First-principles data

r2SCAN predicts that a Co dopant on a Cu site in tetragonal Au1 Cu2 La2 (P4/mbm) (1 in 12) has an energy of substitution of 0.34 eV.

PET-MAD-S 1.6 (machine-learned potential) gives a neutral Ta-on-Ru antisite defect (next to 10 Ru and 2 Ta) in monoclinic Ru5 Ta1 (C2/c) (36-atom cell, Ru-rich) an E<sub>f</sub> of -0.11 eV.

WC predicts that the (010) surface of Ba4TeI4 (C2/m) (9.7 Å film) (remark: doubtful: it includes the strain energy of another functional's geometry) has a surface energy γ of 0.39 J/m².

LDA gives a neutral Si monovacancy (site 3 of 4) in tetragonal Ge5 Si7 (P-4m2) (48-atom cell, Ge-rich) (remark: doubtful: it includes the strain energy of another functional's geometry) an E<sub>f</sub> of 3.07 eV.

SevenNet-l3i5 (machine-learned potential) predicts that Hf2CoNiSi2Ge2 (Pm) has an average volume per atom of 15.6 Å³ per atom.

HSE12 gives orthorhombic C1 Ge1 Si6 (Amm2) an electronic density of states near the Fermi level (within about 0.4 eV) of 0.029 states/eV per atom.

HSE06 predicts that a neutral O monovacancy (2-fold site) in monoclinic C2 Mg1 O4 (P2<sub>1</sub>/c) (28-atom cell) (remark: doubtful) has a calculated largest gap near E<sub>F</sub> of 3.418 eV.

SevenNet-0 (machine-learned potential) gives Y2GeO5 (C2/c) an E<sub>f</sub> of -2.96 eV per atom.